{"formula": "Ta2Ir2Au", "sg": "P4/mbm", "case": "193Ir Mössbauer spectrum", "xc": "r²SCAN", "electric quadrupole splitting at the iridium nucleus [mm/s]": -0.92, "principal EFG component V_zz at the Ir site [×10²¹ V/m²]": -5.99, "η_Q(Ir)": 0.07}
{"formula": "L12 Pt3Cd", "xc": "r²SCAN", "principal EFG component V_zz at the Pt site [×10²¹ V/m²]": -7.53, "η_Q(Pt)": 0.00}
{"formula": "orthorhombic Y2TiO5", "case": "neutral V_Ti, Ti-rich chemical potentials", "xc": "r²SCAN", "formation enthalpy [eV]": 13.82}
{"formula": "triclinic AgCuNp2O8", "sg": "P-1, No. 2", "xc": "r2SCAN shifted to the HSE06 gap", "refractive index at 589 nm": 2.09}